Computed values

1. CsCuNaP [P2₁/m, monoclinic]: WC mean electron effective mass 0.22 electron masses
2. Mo₂S₂SeTe [Cm, monoclinic], 2D sheet, thickness 1 layer: rev-vdW-DF2 mean electron effective mass 0.59 electron masses
3. KLiTe₂Zn [C2/m, monoclinic]: TASK mean electron effective mass 0.30 electron masses
4. Ag₃Al₄AuS₂Te₆ [P1, triclinic]: EV93 mean electron effective mass 0.17 electron masses
5. CaF₁₂Sb₂ [C2, monoclinic], 2D sheet, thickness 1 layer: rVV10 mean electron effective mass 1.02 electron masses
6. NaLiAl2Se4 [I-4]: rSCAN mean electron effective mass 0.26 electron masses
7. MoReSe₅TeV [Cm, monoclinic]: OFR2 (remark: doubtful) mean electron effective mass 2.17 electron masses
8. Al₄InP₅ [I4̄, tetragonal]: AM05 (remark: doubtful) mean electron effective mass 0.33 electron masses
9. BaSbO3 [C2/m]: DFT-r2SCAN (remark: doubtful) mean electron effective mass 0.27 electron masses
10. Al₂As₄Ba₂Mg [C2/m, monoclinic]: DFT-HSE06 mean electron effective mass 0.31 electron masses
11. AlBaInPo₄ [I222, orthorhombic]: DFT-PBEsol mean electron effective mass 0.20 electron masses
12. Ag₂SeSrTe [P3m1, trigonal]: MS0 mean electron effective mass 0.13 electron masses